[r2SCAN+U] triclinic Pu3CuK2O12 in P-1: K 3p orbital occupancy per atom = 6.0, occupied K 3p band center relative to the valence band maximum = -12.07 eV, Cu 3d orbital occupancy per atom = 9.2, occupied Cu 3d band center relative to the valence band maximum = -2.18 eV, Pu 6d orbital occupancy per atom = 1.6, occupied Pu 6d band center relative to the valence band maximum = -3.93 eV
[r2SCAN] tetragonal Mn2PaSi2C in P4/mmm: Pa 6d orbital occupancy per atom = 3.3, Pa 5f orbital occupancy per atom = 1.7, Pa 5f-band center vs. EF (occupied states) = -1.42 eV, Mn 3d orbital occupancy per atom = 5.7, Mn 3d-band center vs. EF (occupied states) = -2.78 eV, Si 3p orbital occupancy per atom = 2.8
[r2SCAN] permingeatite (Cu3SbSe4): Cu 3d orbital occupancy per atom = 9.7, Cu 3d-band center vs. EF (occupied states) = -2.31 eV, Sb 5s orbital occupancy per atom = 1.7, Sb 5s-band center vs. EF (occupied states) = -10.34 eV, Sb 5p orbital occupancy per atom = 2.6, Se 4p orbital occupancy per atom = 4.7
[r2SCAN+rVV10] 2H-niobium disulfide: Nb 4d orbital occupancy per atom = 4.0, S 3p orbital occupancy per atom = 4.4, S 3p-band center vs. EF (occupied states) = -3.72 eV
[r2SCAN] Bi4Cu4S9 in Pnma: Bi 6s orbital occupancy per atom = 1.9, occupied Bi 6s band center relative to the valence band maximum = -10.75 eV, Bi 6p orbital occupancy per atom = 2.2, Cu 3d orbital occupancy per atom = 9.7, occupied Cu 3d band center relative to the valence band maximum = -2.01 eV, S 3p orbital occupancy per atom = 4.7
[r2SCAN] monoclinic In2Nb4Ta5 in C2/m: Ta 5d orbital occupancy per atom = 4.0, Ta 5d-band center vs. EF (occupied states) = -1.75 eV, Nb 4d orbital occupancy per atom = 4.3, Nb 4d-band center vs. EF (occupied states) = -1.76 eV, In 5s orbital occupancy per atom = 1.0, In 5s-band center vs. EF (occupied states) = -6.49 eV
[r2SCAN+rVV10] hexagonal Tl3AsSeS3 in P6_3: Tl 6s orbital occupancy per atom = 1.9, occupied Tl 6s band center relative to the valence band maximum = -3.98 eV, Tl 6p orbital occupancy per atom = 1.0, As 4s orbital occupancy per atom = 1.4, occupied As 4s band center relative to the valence band maximum = -12.56 eV, As 4p orbital occupancy per atom = 2.8
[r2SCAN] monoclinic NbSc5N6 in C2/m: Sc 3d orbital occupancy per atom = 1.5, Sc 3d-band center vs. EF (occupied states) = -4.04 eV, Nb 4d orbital occupancy per atom = 3.1, Nb 4d-band center vs. EF (occupied states) = -4.59 eV, N 2p orbital occupancy per atom = 4.2, N 2p-band center vs. EF (occupied states) = -4.38 eV
[r2SCAN+U] monoclinic NiCa2SbO6 in P2_1/m: Ni 3d orbital occupancy per atom = 8.1, Ni 3d-band center vs. EF (occupied states) = -3.26 eV, Sb 5s orbital occupancy per atom = 0.6, Sb 5s-band center vs. EF (occupied states) = -8.30 eV, Sb 5p orbital occupancy per atom = 1.1, Sb 5p-band center vs. EF (occupied states) = -4.95 eV
[r2SCAN+rVV10] triclinic C24H26N4Ni2O16 in P-1: C 2p orbital occupancy per atom = 2.5, occupied C 2p band center relative to the valence band maximum = -5.54 eV, O 2p orbital occupancy per atom = 4.8, occupied O 2p band center relative to the valence band maximum = -4.32 eV
[r2SCAN] rhombohedral V2Eu2SrO8 in R-3m: Eu 5d orbital occupancy per atom = 0.9, occupied Eu 5d band center relative to the valence band maximum = -5.84 eV, Eu 4f orbital occupancy per atom = 6.8, occupied Eu 4f band center relative to the valence band maximum = -0.13 eV, V 3d orbital occupancy per atom = 3.0, occupied V 3d band center relative to the valence band maximum = -6.33 eV
[r2SCAN] Pd6AuSn in P4/mmm: Sn 5p orbital occupancy per atom = 2.4, Sn 5p-band center vs. EF (occupied states) = -4.24 eV
[r2SCAN] SrCa5Pd6 in Immm: Pd 4d orbital occupancy per atom = 9.7, Pd 4d-band center vs. EF (occupied states) = -2.58 eV
[r2SCAN+rVV10] EuHgSnS4 in Ama2: Eu 5d orbital occupancy per atom = 1.3, Eu 4f orbital occupancy per atom = 6.9, occupied Eu 4f band center relative to the valence band maximum = -0.06 eV, Hg 5d orbital occupancy per atom = 9.9, occupied Hg 5d band center relative to the valence band maximum = -7.88 eV, Sn 5s orbital occupancy per atom = 1.2
[r2SCAN] ErSi2 in I41/amd: Er 5d orbital occupancy per atom = 2.3, Er 5d-band center vs. EF (occupied states) = -3.27 eV, Si 3p orbital occupancy per atom = 2.9, Si 3p-band center vs. EF (occupied states) = -4.46 eV
[r2SCAN] rhombohedral Al2Au4AgY in R-3m: Al 3p orbital occupancy per atom = 2.5, Al 3p-band center vs. EF (occupied states) = -3.83 eV
[r2SCAN] Pd4CuBi in C2/m: Pd 4d orbital occupancy per atom = 9.4, Pd 4d-band center vs. EF (occupied states) = -2.64 eV, Cu 3d orbital occupancy per atom = 9.8, Cu 3d-band center vs. EF (occupied states) = -2.31 eV, Bi 6s orbital occupancy per atom = 1.7, Bi 6s-band center vs. EF (occupied states) = -11.55 eV
[r2SCAN] trigonal Ca3Pd9B2Bi in P-3m1: Pd 4d orbital occupancy per atom = 9.4, Pd 4d-band center vs. EF (occupied states) = -3.09 eV, B 2p orbital occupancy per atom = 2.4, B 2p-band center vs. EF (occupied states) = -4.53 eV, Bi 6s orbital occupancy per atom = 1.7, Bi 6s-band center vs. EF (occupied states) = -11.62 eV
[r2SCAN] tetragonal Os4UB4 in I4_1/acd: B 2p orbital occupancy per atom = 2.5, B 2p-band center vs. EF (occupied states) = -5.38 eV
[r2SCAN] CaMg4Cu in Pmma: Cu 3d orbital occupancy per atom = 9.9, Cu 3d-band center vs. EF (occupied states) = -3.23 eV
[r2SCAN] tetragonal Pt5Ni4 in I4/mmm: Ni 3d orbital occupancy per atom = 8.7, Ni 3d-band center vs. EF (occupied states) = -2.15 eV, Pt 5d orbital occupancy per atom = 9.0, Pt 5d-band center vs. EF (occupied states) = -3.67 eV
[r2SCAN] orthorhombic AlTaGe in Fdd2: Ge 4p orbital occupancy per atom = 2.8, Ge 4p-band center vs. EF (occupied states) = -3.50 eV
[r2SCAN+U] tetragonal WMnLaSrO6 in I-4: W 5d orbital occupancy per atom = 3.3, occupied W 5d band center relative to the valence band maximum = -5.48 eV, O 2p orbital occupancy per atom = 5.0, occupied O 2p band center relative to the valence band maximum = -4.54 eV
[r2SCAN] PtZnSn in Pnma: Pt 5d orbital occupancy per atom = 9.2, Pt 5d-band center vs. EF (occupied states) = -3.76 eV, Zn 3d orbital occupancy per atom = 10, Zn 3d-band center vs. EF (occupied states) = -7.34 eV, Sn 5s orbital occupancy per atom = 1.5, Sn 5s-band center vs. EF (occupied states) = -7.73 eV
[r2SCAN] tetragonal GaRuCr in I4mm: Cr 3d orbital occupancy per atom = 5.0, Cr 3d-band center vs. EF (occupied states) = -2.15 eV, Ru 4d orbital occupancy per atom = 7.4, Ru 4d-band center vs. EF (occupied states) = -2.64 eV, Ga 4s orbital occupancy per atom = 1.0, Ga 4s-band center vs. EF (occupied states) = -7.55 eV
[r2SCAN+U+rVV10] trigonal RhNiKBr6 in P312: K 3p orbital occupancy per atom = 6.0, occupied K 3p band center relative to the valence band maximum = -12.69 eV, Ni 3d orbital occupancy per atom = 8.3, occupied Ni 3d band center relative to the valence band maximum = -3.64 eV, Rh 4d orbital occupancy per atom = 7.8, occupied Rh 4d band center relative to the valence band maximum = -1.94 eV
[r2SCAN+rVV10] monoclinic C6H5NO4S in P2_1/c: N 2p orbital occupancy per atom = 1.9, occupied N 2p band center relative to the valence band maximum = -7.61 eV, S 3p orbital occupancy per atom = 3.7, occupied S 3p band center relative to the valence band maximum = -3.17 eV
[r2SCAN+U] orthorhombic Ce2Se3O9 in Pnma: O 2p orbital occupancy per atom = 4.7, occupied O 2p band center relative to the valence band maximum = -4.32 eV
[r2SCAN] orthorhombic GaRhLa in Pnma: La 5d orbital occupancy per atom = 2.2, La 5d-band center vs. EF (occupied states) = -2.36 eV, La 4f orbital occupancy per atom = 0.2, La 4f-band center vs. EF (occupied states) = -1.77 eV, Rh 4d orbital occupancy per atom = 8.3, Rh 4d-band center vs. EF (occupied states) = -2.46 eV
[r2SCAN] rhombohedral GaAu4MgSc2 in R-3m: Ga 4p orbital occupancy per atom = 2.7, Ga 4p-band center vs. EF (occupied states) = -3.36 eV
[r2SCAN] monoclinic GaCoLa2 in P2_1/m: Ga 4s orbital occupancy per atom = 1.3, Ga 4s-band center vs. EF (occupied states) = -6.20 eV, Ga 4p orbital occupancy per atom = 2.2, Ga 4p-band center vs. EF (occupied states) = -1.80 eV
[r2SCAN] orthorhombic Au2Ru2La5 in Cmce: Au 5d orbital occupancy per atom = 9.6, Au 5d-band center vs. EF (occupied states) = -4.97 eV